According to r2SCAN, AgCr3O8 (space group C2/m) has an equilibrium crystal shape (ECS) elongation of 1.1, an equilibrium crystal shape (ECS) flatness of 1.65, a Wulff area ratio A_{hkl}/A_total for the dominant form of 44 %, a weighted surface energy of the Wulff shape of 0.51 J m⁻², an energy of formation of a 5 nm nanocrystal of -1.693 eV atom⁻¹ and a sphericity Ψ of the equilibrium particle shape of 0.844.
According to r2SCAN, hexagonal intermetallic SrPd6Ga4 (space group P-6m2) has a formation energy from the elements of -0.74 eV atom⁻¹.
At the r2SCAN+rVV10 level, rhombohedral Cd3 Cl1 F5 (space group R-3m) shows a G-modulus of 21 GPa and an elastic modulus of 55 GPa.
According to HSE06, orthorhombic yttrium aluminum telluride Y2AlTe (space group Cmcm) has a theoretical E_g of 0.00 eV.
At the r2SCAN level, the neutral O vacancy in monoclinic Ca1 La1 Mn1 Nb1 O6 (space group Pc) shows a M_tot(with vacancy) − M_tot(pristine) of 0.00 Bohr magnetons.
According to r2SCAN, orthorhombic intermetallic KRhCd3 (space group Imma) has a net magnetization of 0.00 Bohr magnetons per atom.
At the r2SCAN level, orthorhombic bismuth indium oxide BiInO3 (space group Pna2_1) shows an electronic part of the relative permittivity (ε_el) of 5.45, a min. optical phonon freq. (Γ point) of 61 cm-1 and a highest Γ-point phonon frequency including LO–TO splitting of 595 cm-1.
According to r2SCAN, rhombohedral intermetallic Ho2Ni3Ir (space group R-3m) has a G-modulus of 55 GPa and an elastic modulus of 147 GPa.
According to HSE06, orthorhombic Cd1 Hg2 Se1 Te2 (space group Cmc2_1) has a theoretical E_g of 0.48 eV.
According to r2SCAN+rVV10, triclinic S28 Si5 Y12 (100) (space group P1) has a surface energy of 0.80 J m⁻².
According to r2SCAN+D3, orthorhombic titanium telluride TiTe5 (space group Cmcm) has a bulk modulus B of 26 GPa.
According to r2SCAN, tetragonal intermetallic Nb3Ga2 (211) (space group P4/mbm) has a surface energy of 2.27 J m⁻².
According to r2SCAN, monoclinic Ag2 Ge1 In2 Se6 (010) (space group Cc) (remark: perhaps lowered by a distortion) has a surface energy of 0.39 J m⁻².
At the r2SCAN+rVV10 level, orthorhombic N1 S3 Tb3 (space group Pnma) shows a m*_DOS,e of 0.61 m_0, a valence-band DOS effective mass of 1.48 m_0, a minimum energy separation to the next conduction band for states near the CBM of 0.30 eV, an electron effective mass in the lightest direction of 0.26 m_0, an electron effective mass in the heaviest direction of 1.12 m_0 and an energy separation between the CBM and the opposite-spin conduction band edge of 0.00 eV.
At the the study of doping limits (r2SCAN, against HSE06's band edges) level, tetragonal silver mercury gallium sulfide AgHg2GaS4 (space group I-4) shows an n-type Fermi-level limit below E_C of -0.18 eV and a Fermi-level limit for hole doping, measured upward from the top of the valence band of 0.52 eV.
According to r2SCAN, Ca3Hg (space group Pnma) (remark: the magnetic order is undecided) has a largest atomic magnetic moment of 0.11 Bohr magnetons, a magnetization of 0.00 T and an absolute spin polarisation at the Fermi level of 52 %.